DFT results

- Ba6Sc2Al4O15 (P2/c), F_O, site 4g at 0.32 0.18 0.69, in the growth that favours it most: r2SCAN with HSE06 band edges (remark: further charges may be stable) E_form at the VBM (q = +1) -3.52 eV
- Ag2GaAlS4 (I-4), Si_Al, in the growth that favours it most: r2SCAN with HSE06 band edges E_form at the VBM (q = +1) -0.94 eV, E_form at the VBM (q = -1) 4.31 eV